Simulation summary

crystal	system	theory	remark	harmonic wavenumber [cm-1]
amorphous SiO2 surface carrying 4.1 × 10¹⁴ OH/cm²	band of the O-H stretch of weakly hydrogen-bonded OH bonded to Hf and Si (one mode per cell) at the reacting site before the step O-H* + (O)2HfCl2* → (O)3HfCl* + HCl (earlier: HfCl4 binds at O-H and loses Cl as HCl, then the grafted group loses Cl as HCl to another O-H), cell area 1.5 nm²	rev-vdW-DF2	such values missed their lab check in r2SCAN+rVV10; one small patch, and a learned potential made the glass	3505